DFT results

A surface Ga atom (bonded to 3 As, and to I of the adsorbate; 0.2 Å below the adsorbate-free surface's top heavy atom) beside reacted SiH2I2 (split into H2ISi (on As) and I (on Ga)) on clean GaAs(110) surface (areal coverage of 0.74 per square nanometer) was studied in r2SCAN+rVV10 (remark: other products may be lower), where its shortest Ga–As bond equals 2.43 angstrom, its Ga-As bond length (max) equals 2.55 angstrom and its Ga(surface)-I(adsorbate) bond distance equals 2.55 angstrom.